Computed values

We ran PBE0-D3(BJ)//ωB97X-D3(BJ) on the dissociative attachment process e + OsOCl4 → O⁻ + OsCl4 in the gas phase (remark: not checked against measurements; a ground state's spin is unsure) and found that its thermodynamic threshold (T = 0 K) is 3.12 eV. When the Si adatom on Si-terminated fluorite CoSi2(111) (unreconstructed surface, lowest-energy termination) is calculated with r2SCAN (remark: not checked against measurements; its lowest form is Si on Co's site plus Co adatom; the vibrations may not be converged with the k-points; this ideal face wouldn't be stable in equilibrium), the harmonic TST rate prefactor ν_0 is 570 THz.